DFT results

hexagonal PdWP₂ [P6₃/mmc, No. 194]
functional: PET-OMat-S (machine-learned potential)
lowest optical phonon at the zone centre (negative if imaginary): 65.39 cm⁻¹

6R-TaSe₂ [R3m, No. 160], Mg dopant on a Ta site (site 1 of 2), sublattice concentration 1/8
functional: MACE-MPA-0 (machine-learned potential)
remark: doubtful: it includes the strain energy of another functional's geometry
substitution energy: 0.61 eV

monoclinic Ca₂Ni₂Ga₃ [C2/m, No. 12], (100) slab, 4.5 Å slab
functional: r²SCAN
surface energy: 0.95 J/m²

In4SSeTe4 [Cm]
functional: r2SCAN+D3(BJ)
density of states within about 0.4 eV of the Fermi level: 0.197 states/eV per atom

tetragonal Cu₃AlTe₄ [I4̄2m, No. 121], neutral vacant Cu site (site 1 of 2), 32-atom simulation cell
functional: optB88-vdW
density of states within about 0.4 eV of the Fermi level: 0.607 states/eV per atom

hexagonal La₃CrAlS₇ [P6₃, No. 173], neutral S self-interstitial, 24-atom simulation cell
functional: HSE06
remark: doubtful: the cells may differ in a second way, such as a distortion that only some of them made, so their differences needn't come from the stated change
calculated gap between filled and empty levels: 1.654 eV

MgZr2N [R3m], (11-20) surface, 4.9 Å film
functional: HSE06
work function: 3.29 eV

orthorhombic Cd₂OSe [Cmc2₁, No. 36], (100) slab, 5.6 Å slab
functional: r2SCAN+D3(BJ)-ATM
remark: doubtful: it includes the strain energy of another functional's geometry
surface energy: 0.75 J/m²

chalcopyrite In₀.₅Ga₀.₅Sb, (110) slab, 8.9 Å slab
functional: HSE06
mean distance to the nearest neighbour: 2.696 Å
distance between the film's outermost nuclei: 7.514 Å
shortest distance between two atoms: 2.635 Å

Ba2PtNi [R3m], neutral Ni vacancy, 28-atom cell
functional: PBEsol
density of states within about 0.4 eV of the Fermi level: 0.867 states/eV per atom
net spin moment of the cell: 0.000 μB
largest spin moment on one atom: 0.000 μB

trigonal Pb₂SnSSe₂ [P3̄m1, No. 164]
functional: HISS
calculated band gap: 0.54 eV

tetragonal Rb₂GeCl₄Br₂ [I4/mmm, No. 139], neutral vacant Cl site, 36-atom host supercell, chemical potentials taken from the elemental phases
functional: HSE06
remark: doubtful: it includes the strain energy of another functional's geometry
defect formation energy: 1.68 eV

orthorhombic TiBi₂ [Fddd, No. 70], (010) slab, 7.6 Å slab
functional: HISS
calculated band gap: 0.00 eV

Si8C5Ge3 [Cm], P substituting for Ge (site 1 of 3), 1 in 6
functional: LDA
density of states within about 0.4 eV of the Fermi level: 0.133 states/eV per atom

tetragonal WO₃ [P4̄2₁m, No. 113], Zr dopant on a W site, sublattice concentration 1/8
functional: HSE06
remark: doubtful: the run may have ended in a false, metastable or unconverged electronic or spin state
calculated widest gap near the Fermi level: 2.790 eV
calculated gap between filled and empty levels: 0.000 eV
expt.: undoped WO3 (P21/c): band gap 2.7 eV

B2 NiMn [Pm-3m], Pb substituting for Mn, 1 in 16
functional: r²SCAN
density of states within about 0.4 eV of the Fermi level: 0.516 states/eV per atom
spin polarisation near the Fermi level: -41.52 %
net spin moment of the cell: 72.17 μB
largest spin moment on one atom: 3.906 μB